Calculated properties

At the r2SCAN meta-GGA level, TiV2Cr (110) (P4/mmm, No. 123) (film thickness 6.2 Å) shows an average nearest-neighbor distance of 2.471 Å, a slab thickness d between the centres of the outermost atoms of 4.146 Å and a shortest interatomic distance of 2.368 Å.

According to r2SCAN meta-GGA, AuAg2Sn4 (001) (C2/m, No. 12) (film thickness 5.5 Å) has an average nearest-neighbor distance of 2.819 Å, a slab thickness d between the centres of the outermost atoms of 3.696 Å and a shortest interatomic distance of 2.813 Å.

According to HSE06 hybrid DFT, a (001)-oriented surface of roterbärite (CuPdBiSe3) (film thickness 20.0 Å) has an average nearest-neighbor distance of 2.460 Å, a slab thickness d between the centres of the outermost atoms of 18.19 Å and a shortest interatomic distance of 2.335 Å.

According to HSE06 hybrid DFT, Ba2NiN2 (001) (I4/mmm, No. 139) (film thickness 18.9 Å) has an average nearest-neighbor distance of 2.169 Å, a slab thickness d between the centres of the outermost atoms of 16.72 Å and a shortest interatomic distance of 1.738 Å.

At the r2SCAN meta-GGA level, NiZrGeAs (100) (P4/nmm, No. 129) (film thickness 7.4 Å) shows an average nearest-neighbor distance of 2.472 Å, a slab thickness d between the centres of the outermost atoms of 6.156 Å and a shortest interatomic distance of 2.257 Å.

At the HSE06 hybrid DFT level, the (010) surface of Na2Cu2ZrS4 (C2/m) (3.7 Å film) shows an average nearest-neighbor distance of 2.369 Å, a slab thickness d between the centres of the outermost atoms of 4.131 Å and a shortest interatomic distance of 2.207 Å.

According to r2SCAN meta-GGA, ScPt5Zn4 (110) (P4/mmm, No. 123) (film thickness 6.1 Å) has an average nearest-neighbor distance of 2.628 Å, a slab thickness d between the centres of the outermost atoms of 4.817 Å and a shortest interatomic distance of 2.548 Å.

According to HSE06 hybrid DFT, silver nitrate (001) (P2_12_12, No. 18) (film thickness 20.4 Å) has an average nearest-neighbor distance of 1.479 Å, a slab thickness d between the centres of the outermost atoms of 19.55 Å and a shortest interatomic distance of 1.235 Å.